orthorhombic SnPtO4 (tin platinum oxide) [Cmmm] / optB88-vdW / calculated bandgap 0.00 eV
ZnHg4SSe4 [Imm2], on the lattice of ZnCd4SSe4 / HISS / calculated bandgap 0.59 eV
monoclinic MgCdVO4 (magnesium cadmium vanadium oxide) [Cm] / optB88-vdW / calculated bandgap 0.42 eV
tetragonal TaNb3Se2 (tantalum niobium selenide) [P4mm], (001) in-plane biaxial strain of -3% / rVV10 / calculated bandgap 0.00 eV
triclinic CaBr3 (calcium bromide) [P-1], at the lattice parameters of SrBr3 / DFT (PBEsol) / calculated bandgap 1.88 eV
orthorhombic ZnHg3S4 (zinc mercury sulfide) [Amm2], at the lattice parameters of ZnHg3Se4 / mBJ / calculated bandgap 1.06 eV
RhCuAl [P-3m1] / r2SCAN meta-GGA / calculated bandgap 0.00 eV
orthorhombic InAl5PAs5 [Pmm2], at p = 8 GPa / DD-r2SCANH / calculated bandgap 1.98 eV
trigonal MgHg2Zn3Se6 (magnesium mercury zinc selenide) [P3m1] / HSE06 hybrid DFT / calculated bandgap 1.14 eV
tetragonal Sc2HfTaO (scandium hafnium tantalum oxide) [P4/mmm] / HSE06 hybrid DFT / calculated bandgap 0.00 eV
orthorhombic ScAl2B2N5 [Imm2], at the lattice parameters of GaAl2B2N5 / HSE06 hybrid DFT / calculated bandgap 2.99 eV
MgZnSe2 [P-4m2], +0.75% biaxial strain in the (001) plane / HSE06 hybrid DFT / calculated bandgap 2.86 eV
rhombohedral PdAuO2 (palladium gold oxide) [R-3m] / HSE12 / calculated bandgap 0.00 eV
rhombohedral Y2TeSe [R3m], +1.5% uniaxial deformation along [11-20], cell otherwise fixed / BEEF-vdW / calculated bandgap 0.00 eV
tetragonal CsNa4CuO2Se [P4/mmm] / HSE06 hybrid DFT / calculated bandgap 2.17 eV
1T-hafnium diselenide [P-3m1] / rev-vdW-DF2 (remark: doubtful: two programs disagree under rev-vdW-DF2) / calculated bandgap 0.44 eV [expt.: band gap = 1.13 eV (CdI2 type, indirect, optical absorption)]